Calculated properties

Within r2SCAN, orthorhombic intermetallic SrAu$_{2}$In$_{5}$ (Immm) is found to have an absorption of a small sphere in water (400 to 700 nm) of 11 μm²/μm³ and an absorption of a small sphere in water (700 to 1350 nm) of 3.1 μm²/μm³. Within r2SCAN, trigonal intermetallic Ba$_{2}$SrAu$_{3}$ (P-3m1) is found to have an absorption of a small sphere in water (400 to 700 nm) of 33 μm²/μm³ and an absorption of a small sphere in water (700 to 1350 nm) of 13 μm²/μm³. Mg2RhCu3 (R-3m) was studied in r2SCAN, where its absorption of a small sphere in water (400 to 700 nm) equals 18 μm²/μm³ and its absorption of a small sphere in water (700 to 1350 nm) equals 4.2 μm²/μm³. Within r2SCAN, orthorhombic intermetallic Ti$_{2}$CuGa$_{3}$ (Fmmm) is found to have an absorption of a small sphere in water (400 to 700 nm) of 12 μm²/μm³ and an absorption of a small sphere in water (700 to 1350 nm) of 5.6 μm²/μm³.